We ran r2SCAN+rVV10//rev-vdW-DF2 on cyclo-CH₂CH₂CH₂CH₂CHCH adsorbed on Pt(111) (remark: the same calculation in rev-vdW-DF2 missed its lab check) and found that its adsorption energy ΔE_ads (exothermic negative) is -1.84 eV and its formation energy w.r.t. CH₄(g) + H₂(g) is 4.08 eV.

We ran r2SCAN+rVV10 on PH₃ adsorbed on 4H-SiC(0001) with monolayer OH termination of the top Si atoms (undissociated, 1.02 molecules/nm²) (remark: not checked against measurements; an idealized termination) and found that its adsorbate binding energy Eb (more negative = stronger binding) is -0.20 eV.

We ran rev-vdW-DF2//r2SCAN+rVV10 on GaEt3 adsorbed on bare anatase TiO2(101) (undissociated, 0.86 molecules/nm²) (remark: not checked against measurements) and found that its adsorbate binding energy Eb (more negative = stronger binding) is -1.12 eV.

We ran ωB97M-V//r2SCAN+rVV10 on C₂H₄(ads) on bare monoclinic-phase ZrO₂(-111) (undissociated, 0.75 molecules/nm²) and found that its adsorbate binding energy Eb (more negative = stronger binding) is -0.65 eV.

We ran rev-vdW-DF2 on RuCl₂(CO)₃ adsorbed on the Ru (0001) facet (remark: this method missed its lab check; some starts fell apart, so it may be short-lived) and found that its adsorption energy ΔE_ads (exothermic negative) is -4.84 eV and its ΔEf (vs. Ru(s), CH₄(g), H₂O(g), HCl(g), H₂(g)) is 1.19 eV.

We ran r2SCAN+rVV10 on Sn(NMe2)4 adsorbed on bare RuAl(110) (undissociated, 1.00 molecules/nm²) (remark: this method missed its lab check; partly dissociated, with a bond stretched by over 18%; at best metastable, as a reacted form is lower in r2SCAN+rVV10) and found that its adsorbate binding energy Eb (more negative = stronger binding) is -3.42 eV.

When trifluoroacetylacetone (enol) adsorbed on α-cristobalite SiO2(101) with 4.9 single silanols per nm² (undissociated, 0.61 molecules/nm²) is calculated with rev-vdW-DF2//r2SCAN+rVV10 (remark: the same calculation in r2SCAN+rVV10 missed its lab check), the adsorbate binding energy Eb (more negative = stronger binding) is -0.81 eV.

We ran r2SCAN+rVV10 on Si₂H₆ adsorbed on the hydroxylated (110) surface of rutile SnO₂ carrying 4.7 terminal and 4.7 bridging OH per nm² (undissociated, 0.78 molecules/nm²) (remark: not checked against measurements; depends on the slab's thickness; at best metastable, as a reacted form is lower in r2SCAN+rVV10) and found that its adsorbate binding energy Eb (more negative = stronger binding) is -0.39 eV.